First-principles data

Formula & Symmetry & Functional & Result \\
\hline
Mg5Rh6Sb & Immm & r2SCAN meta-GGA & optical absorption per unit volume of a small spherical particle in water between 400 and 700 nm 21 μm²/μm³; optical absorption per unit volume of a small spherical particle in water between 700 and 1350 nm 6.6 μm²/μm³ \\
Y$_4$InGe$_3$ & Pmm2 & r2SCAN meta-GGA & Im ε$_{inter}$ at ħω = 0.5 eV 28; Im ε$_{inter}$ at ħω = 0.75 eV 24; Im ε$_{inter}$ at ħω = 1 eV 20; Im ε$_{inter}$ at ħω = 1.25 eV 14; Im ε$_{inter}$ at ħω = 1.5 eV 10; Im ε$_{inter}$ at ħω = 2 eV 13 \\
Y$_4$ScMg$_5$ & P4/mmm & r2SCAN meta-GGA & principal EFG component V$_{zz}$ at the Sc site 0.41 ×10²¹ V/m²; EFG asymmetry (Sc) 0.00; abs(C$_Q$) for Sc 2.17 MHz; maximum scandium nuclear quadrupole resonance (NQR) frequency 0.465 MHz \\
Sc$_2$Au$_3$In & P$\bar{3}$m1 & r2SCAN meta-GGA & shear modulus μ 28.8 GPa; elastic modulus (E) 79.3 GPa; Poisson ratio 0.38; crystallographic density D$_x$ 11.4 g/cm^3; hydrostatic bulk modulus 107 GPa; universal anisotropy 2.2 \\